When ScZrBi (P4/nmm) is calculated with PBEsol + SOC, the ΔSC is 0.085 meV, the London length λL is 72 nm, the ξ is 550 nm, the γ (with electron-phonon mass enhancement) is 9.7 mJ/(K² mol of formula units), the N(EF) for both spins is 0.94 per eV per atom and the plasma energy ħω_p is 3.3 eV.